Computed values

formula; system; method; remark; BE(W 4f7/2) relative to the Fermi edge with single-line experimental calibration [eV]; ΔBE(W 4f7/2) vs. the substrate peak [eV]; W 4f7/2 initial-state shift vs. the substrate line [eV]; ΔBE_final(W 4f7/2) vs. substrate peak [eV]
clean W(110) surface; "surface W atom (bonded to 10 W, and to N of the adsorbate; 0.1 Å above the adsorbate-free surface's top heavy atom; one of 3 alike) beside intact adsorbed N2O, adsorbed at an areal density of 0.88/nm²"; r2SCAN ΔSCF on r2SCAN+rVV10 geometries; "its lab check passed, but had no case like this; at best metastable, as a reacted form is lower"; 31.29; -0.10; 0.07; -0.17